Simulation summary

We ran DD-PBE0 on Mg4ZnO5 [I4/m] (+1% biaxial strain in the (100) plane) and found that its calculated band gap is 6.15 eV.
We ran LDA on AgCd2GaTe4 [I-42m, No. 121] (remark: doubtful: the gap is so narrow that the bands may be inverted) and found that its hole mass (harmonic mean over directions) is 0.085 m_e.
When Al7As5Sb2 [R3m] (at 1.5 GPa) is calculated with GGA-PBEsol (remark: without LO-TO splitting), the highest zone-center phonon is 386 cm⁻¹.
When rhombohedral Ba2BiSbO6 (under biaxial strain of -2% in the (0001) plane) is calculated with r²SCAN, the calculated band gap is 2.33 eV.
We ran GGA-PBEsol on Be2Mg2Se3Te [R3m, No. 160] (+2% [1-100] uniaxial strain) (remark: without LO-TO splitting) and found that its highest zone-center phonon is 543 cm⁻¹.
We ran GGA-PBEsol on Hf2InC [R-3m, No. 166] and found that its volume is 17.2 Å³ per atom.
When Cu2MgSiO4 [C2/m] is calculated with BEEF-vdW, the electron effective mass is 0.52 electron masses.
We ran MS0 on Tl3PS3 [R3m] and found that its calculated band gap is 1.09 eV.